Calculated properties

r2SCAN+rVV10 gives the reaction O-H* + O-Sn(NMe2)3* → (O)2Sn(NMe2)2* + HNMe2 (later ligand exchange; following O-H* + Sn(NMe2)4 → O-Sn(NMe2)3* + HNMe2; the grafted Sn is bonded to one O of the surface) on α-cristobalite SiO2(101) surface with 4.9 single silanol groups/nm² (A_cell = 1.63 nm²) an energy of the slab's highest occupied state with respect to vacuum prior to reaction of -5.10 eV, a lowest unoccupied energy level of the starting slab with respect to vacuum of -1.63 eV, a vacuum-referenced highest occupied level of the reacted slab once any volatile product has desorbed of -5.47 eV and a lowest unoccupied eigenvalue of the final-state slab (E_vac = 0, any gas-phase product removed) of -2.11 eV.